Computed values

ordered SrSe₀.₂₅S₀.₇₅ (Pm3̄m)
functional: WC
energy of mixing ΔE_mix (reference states: SrS and SrSe, both in space group Fm3̄m): 11.43 meV per atom